Computed values

Ti2Cr (space group I4/mmm) by HSE06 (remark: doubtful: it includes the strain energy of another functional's geometry) -> energy of formation 0.4 eV/atom
Pt5Cu2Ga (space group Pbam) by HSE06 -> density of states within about 0.4 eV of the Fermi level 0.417 states/eV per atom
tetragonal Zr4NiGa(100) (space group #97), 6.7 Å film by r²SCAN -> density of states within about 0.2 eV of the Fermi level 0.935 states/eV per atom
monoclinic WPt2Ni2(110) (space group #12), 9.5 Å film by HSE06 -> density of states within about 0.2 eV of the Fermi level 0.489 states/eV per atom